DFT results

amorphous In-Zn oxide (In:Zn = 2:1), In atom (bonded to 4 O; 3.17 Å from the defect) at an O vacancy holding two H (charge 0; as two H on metals; the missing O was bonded to 4 In; nearest metals In at 1.9 Å, In at 2.1 Å, In at 2.4 Å, In at 2.6 Å and In at 3.4 Å) by r2SCAN (remark: such values missed their lab check, which had only other elements; a learned potential made the glass; the sign means little, as η is near 1) -> quadrupole coupling C_Q of ¹¹⁵In 262 MHz, field-gradient asymmetry η 0.96
amorphous In-Ga-Zn-O (In:Ga:Zn = 3:2:1), In atom (with a share of the trapped electrons; neighbours O at 2.14, 2.19, 2.20 and 2.29 Å; nearest metal Ga at 2.58 Å; 1.57 Å from the defect) at an O vacancy (charge 0; the missing O was bonded to 1 In, 2 Ga and 1 Zn; nearest metals In at 1.6 Å, Ga at 1.6 Å, Ga at 2.7 Å, Zn at 3.1 Å and Ga at 3.2 Å) by r2SCAN (remark: such values missed their lab check, which had only other elements; a learned potential made the glass; the structure isn't a minimum in HSE06) -> quadrupole coupling C_Q of ¹¹⁵In -157 MHz, field-gradient asymmetry η 0.51
a-In-Zn-O (cation ratio In:Zn = 5:1), In atom (bonded to 6 O at 2.11 to 2.24 Å), pristine, quenched model 7 by HSE06 on r2SCAN geometries (remark: such values missed their lab check, which had only other elements; a learned potential made the glass) -> quadrupole coupling C_Q of ¹¹⁵In 122 MHz
amorphous In-Ga-Zn-O (In:Ga:Zn = 10:1:1), In atom (bonded to 6 O at 2.04 to 2.53 Å), pristine, quenched model 5 by r2SCAN (remark: such values missed their lab check, which had only other elements; a learned potential made the glass) -> quadrupole coupling C_Q of ¹¹⁵In -314 MHz, field-gradient asymmetry η 0.66